Simulation summary

compound & symmetry & functional & shear modulus [GPa] & E [GPa] \\
\hline
palladium gallium arsenide (Pd$_7$GaAs$_2$) & I4/mmm, No. 139 & DFT-r2SCAN & 48 & 131 \\
Bi$_2$MnTeO$_{14}$Se$_2$ & P-31c, No. 163 & r2SCAN+rVV10 & 19 & 51 \\
K$_3$AsO$_3$ & P2$_1$3, No. 198 & r2SCAN+rVV10 & 7 & 20 \\
titanium aluminum boride (Ti$_7$Al$_3$B$_{20}$) & P6/mmm, No. 191 & DFT-r2SCAN & 193 & 456 \\
Mg20Sb13 & P-1 & r2SCAN+rVV10 & 14 & 37 \\
MoTeO$_6$ & R-3, No. 148 & DFT-r2SCAN & 104 & 216 \\
Li2Mg10N3F13 & I4/mmm & r2SCAN+rVV10 & 74 & 180 \\
Ba2TeO5 & Pnma & DFT-r2SCAN & 50 & 126 \\
AlCuSi$_2$N$_4$ & Pc, No. 7 & DFT-r2SCAN & 130 & 328 \\
silver tin chloride (Ag$_2$SnCl$_4$) & Fmm2, No. 42 & r2SCAN+rVV10 & 8 & 22 \\
beryllium tin fluoride (BeSnF$_4$) & Pnma, No. 62 & r2SCAN+rVV10 & 17 & 41 \\
ordered Sr$_{0.5}$Ca$_{0.5}$Te$_{0.5}$Se$_{0.5}$ & P4/nmm, No. 129 & r2SCAN+rVV10 & 29 & 71 \\
hafnium tantalum carbide (Hf$_2$Ta$_4$C$_5$) & C2/c, No. 15 & DFT-r2SCAN & 174 & 424 \\
hafnium telluride (Hf$_4$Te$_{23}$) & C2/m, No. 12 & r2SCAN+D4 & 7 & 19 \\
titanium tantalum carbide (TiTaC$_2$) & P4/mmm, No. 123 & DFT-r2SCAN & 229 & 549 \\
NiIn$_3$ intermetallic & P4$_2$/mnm, No. 136 & DFT-r2SCAN & 23 & 62 \\
Mg$_2$Gd$_3$Si$_3$O$_{11}$N & F222, No. 22 & DFT-r2SCAN & 91 & 230 \\
famatinite (Cu$_3$SbS$_4$) & - & DFT-r2SCAN & 30 & 80 \\
copper beryllium germanide (Cu$_7$BeGe) & Cm, No. 8 & DFT-r2SCAN & 45 & 122 \\
titanium ruthenium arsenide (Ti$_4$Ru$_7$As$_6$) & Im-3m, No. 229 & DFT-r2SCAN & 84 & 222 \\
nickel iridium antimonide (Ni$_{11}$Ir$_{24}$Sb) & Pmmm, No. 47 & DFT-r2SCAN & 150 & 388 \\
RhScNa$_2$Si$_4$O$_{12}$ & P2/c, No. 13 & DFT-r2SCAN & 67 & 170 \\
cobalt tungsten nitride (Co$_3$WN$_4$) & I-42m, No. 121 & DFT-r2SCAN & 53 & 141 \\
titanium tantalum boride (Ti$_2$TaB$_6$) & R-3m, No. 166 & DFT-r2SCAN & 259 & 594 \\